Simulation summary

Within hybrid DFT (HSE06), Ga substituting for Cu in stannite Cu2ZnGeSe4 [I-42m] (1 in 8) (remark: doubtful: it includes the strain energy of another functional's geometry) is found to have a substitution energy E_sub of 1.41 eV. Within hybrid DFT (HSE06), a cadmium substitutional on gallium (CdGa) in Ga₂Se₂Te [I4₁md] (1-in-12 replacement) (remark: doubtful: it includes the strain energy of another functional's geometry) is found to have a substitution energy E_sub of 1.37 eV. A gallium substitutional on niobium (GaNb) in potassium niobium oxide (KNbO₃) [Amm2] (1-in-6 replacement) was studied in optPBE-vdW (remark: doubtful: it includes the strain energy of another functional's geometry), where its substitution energy E_sub equals 7.47 eV. A bismuth substitutional on germanium (BiGe) (next to 8 Pd and 1 Zr) in Pd₃ZrGe₂ [Pmc2₁] (1-in-8 replacement) was studied in rMS-RPBEl (remark: doubtful: it includes the strain energy of another functional's geometry), where its substitution energy E_sub equals 1.02 eV. Within DFT (r2SCAN), a gold substitutional on mercury (AuHg) (site 2 of 4) in ordered Hg₀.₈₇₅Zn₀.₁₂₅Te [Amm2] (1-in-14 replacement) is found to have a substitution energy E_sub of 0.64 eV. Within hybrid DFT (HSE06), a gallium substitutional on tin (GaSn) in SnAuPd₂Sb [P3m1] (1-in-6 replacement) is found to have a substitution energy E_sub of -0.48 eV. Within DFT (r2SCAN), a gallium substitutional on indium (GaIn) in Al₂InAs₃ [Cc] (1-in-8 replacement) is found to have a substitution energy E_sub of -0.06 eV. Pd substituting for Rh in Mg2RhSn [P63/mmc] (1 in 8) was studied in DFT (r2SCAN), where its substitution energy E_sub equals -0.10 eV. Within DFT-PBEsol, a silver substitutional on palladium (AgPd) (site 2 of 3) in Ga₃CuPd₄Y₂ [C222] (1-in-12 replacement) (remark: doubtful: it relaxed to a cell whose proportions differ from the given one's by over 8%) is found to have a substitution energy E_sub of 1.19 eV. A ruthenium substitutional on iridium (RuIr) in ullmannite-type IrSbSe (1-in-8 replacement) was studied in hybrid DFT (HSE06), where its substitution energy E_sub equals 1.33 eV. A scandium substitutional on barium (ScBa) in BaLiP [P-6m2] (1-in-8 replacement) was studied in SevenNet-0 (machine-learned potential), where its substitution energy E_sub equals 1.17 eV. Ga substituting for Nb (3-fold site) in Ba5Nb4O15 [P-3m1] (1 in 4) was studied in MACE-MPA-0 (machine-learned potential), where its substitution energy E_sub equals 6.86 eV.